formula & case & theory & remark & result \\
\hline
α-cristobalite SiO2(101) with 4.9 single Si-OH groups per nm² & reaction O-Mg(C5H5)* + H2O + H2O → O-Mg(OH)* + CpH + H2O (co-reactant's ligand exchange; following O-H* + MgCp2 → O-Mg(C5H5)* + CpH; the grafted Mg is bonded to one O and one OH of the surface), A = 1.63 nm² per surface cell & r2SCAN+rVV10 & - & d(H–O) at the TS (bond formed) 1.00 angstrom; d(H–C) at the TS (bond formed) 1.41 angstrom; d(Mg–O) at the TS (bond formed) 1.93 angstrom; TS bond length of the shorter of the two O–H bonds that are cleaved 1.25 angstrom; R(O-H) in the transition-state geometry, longer of the two bonds broken 1.70 angstrom; TS bond length r(Mg–C), shortest of 5 bonds broken in the reaction 2.40 angstrom \\
amorphous Al2O3 with 7.2 OH/nm² & reaction APTES → C9H22NO3Si* + H* (by N-H scission; APTES = (3-aminopropyl)triethoxysilane), A = 1.11 nm² per cell & r2SCAN+rVV10 & crowded by its periodic images; one patch of a glass that a learned potential made; the slab has a lower form & d_TS(H–O) of the bond formed in the reaction 1.02 angstrom; d_TS(N–Al) of the bond formed in the reaction 1.85 angstrom; d_TS(N–H) of the bond cleaved in the reaction 1.80 angstrom; lower bound on the magnitude of the imaginary vibrational frequency at the transition state 227 1/cm \\